Simulation summary

| formula | symmetry | case | theory | result |
|---|---|---|---|---|
| AgInPtSc | F$\bar{4}$3m | - | MACE-MPA-0 (machine-learned potential) | formation energy -0.65 eV per atom |
| GaInP$_{2}$ | P3m1 | -0.75% uniaxial strain along [1-100] | DFT (LDA) | average volume per atom 22.1 Å³ per atom |
| HfLu2Au | P4/mmm | - | MS-B86bl | density of states within about 0.2 eV of the Fermi energy 0.833 states/eV per atom; mean Fermi speed 3.485 10⁵ m/s |
| CHf$_{3}$N$_{2}$Ti$_{6}$ | C2/m | - | AM05 | formation energy -0.95 eV per atom |
| InS$_{4}$TeTl | I$\bar{4}$ | - | mBJ | calculated electronic band gap 1.50 eV |
| NiAs-type CrS | - | on the lattice of NbS | DFT-HSE06 | calculated electronic band gap 0.00 eV |
| Al$_{3}$AsGaSb$_{3}$ | Pmm2 | -0.75% biaxial strain in the (100) plane | SevenNet-l3i5 (machine-learned potential) | average volume per atom 28.4 Å³ per atom |
| AlGaMgS$_{2}$Te$_{2}$ | P1 | - | DFT-PBEsol | hole effective mass m$_{h}$* harmonically averaged over directions 1.010 mₑ; Voigt–Reuss–Hill shear modulus 17.01 GPa; Young's modulus (Voigt–Reuss–Hill average) 43.65 GPa; highest phonon frequency at q = 0 for the cell used in the calculation 414.6 cm^-1; Poisson's ratio from the Hill-averaged bulk and shear moduli 0.283; isotropic aggregate V$_{P}$ 3.790 km/s |